DFT results

IrSi (iridium monosilicide) (Pnma), Cl at a vacancy trap on the Si sublattice, Cl next to 6 Ir and 2 Si
functional: r2SCAN+rVV10 on rescaled r2SCAN geometries
remark: not checked against measurements; the small cell strains the interstitial, raising its energy
binding energy of interstitial Cl to the vacancy (positive if they attract, without zero-point energy): 4.70 eV
binding energy of interstitial Cl to the vacancy (positive if they attract, with zero-point energy from r2SCAN): 4.73 eV